First-principles data

## OH-terminated amorphous SiO2 (4.1 OH nm⁻²), reaction O-H* + Ru(tmm)(CO)3 → O-Ru(CO)3(tmm·H)* (Ru(tmm)(CO)3 = tricarbonyl(trimethylenemethane)ruthenium) at a full inhibitor layer of (dimethylamino)dimethyl(octyl)silane (bound by SiMe2(nOct)(NMe2) + H* → SiC10H23* + C2H7N; 2.8 per nm²), less one molecule per cell,, 1.45 nm² cell, gas at 10 Pa
transition-state theory on rev-vdW-DF2//r2SCAN+rVV10 results
remark: not checked against measurements; one patch of a glass that a learned potential made; the reference layer relaxed to a lower form; the slab has a lower form; with estimated vibrations
kB T² d ln k/dT for the reaction from the adsorbed state at 250 °C: 1.61 eV
log10 of the first-order rate constant for reaction of the adsorbed species, in s⁻¹, at 250 °C: -3.6
base-10 logarithm of the reverse rate coefficient in s⁻¹ at 250 °C: 0.7
log10 of the forward turnover frequency in s⁻¹ at 250 °C, neglecting the reverse reaction: -12.0

## clean (110) surface of tungsten, reaction C8H20NSi* + H2O → SiMe2(nBu)(NMe2) + OH* at a full inhibitor layer of butyl(dimethylamino)dimethylsilane (bound by SiMe2(nBu)(NMe2) → SiC8H20N* + ½ H2; 2.0 per nm²), 1.48 nm² cell
optB88-vdW//r2SCAN+rVV10 results
remark: r2SCAN+rVV10 missed its lab check on layers' densities and losses; a higher saddle may lie on the way
ETS − EIS, with the adsorbed state as initial state (IS): 0.78 eV
apparent barrier (transition state vs. separated reactants): 0.57 eV

## clean (111) surface of copper, reaction RuO4 → RuO4* (between the inhibitors) at a full inhibitor layer of butyltrihydroxysilane (bound by Si(nBu)(OH)3 → SiC4H11O3* + ½ H2; 5.4 per nm²), less one molecule per cell,, 1.48 nm² cell
optB88-vdW//r2SCAN+rVV10 results
remark: not checked against measurements; the inhibitors move aside, over an unknown barrier; the reference layer relaxed to a lower form
E(adsorbed products) − E(separated reactants): -1.25 eV

## TiN (100), bare, reaction Mo(CO)6 → Mo(CO)5* + CO* at a full inhibitor layer of 1-octanethiol (bound by OctSH → C8H17S* + ½ H2; 5.6 per nm²), 1.78 nm² cell, gas at 10 Pa
transition-state theory on optB88-vdW//r2SCAN+rVV10 results
remark: not checked against measurements; from a constrained structure, not a true saddle; other bonds change too; with estimated vibrations
kB T² d ln k/dT for the reaction from the adsorbed state at 250 °C: 8.77 eV
log10 of the first-order rate constant for reaction of the adsorbed species, in s⁻¹, at 250 °C: -73.9
log10 of the reaction probability at 250 °C: -87.3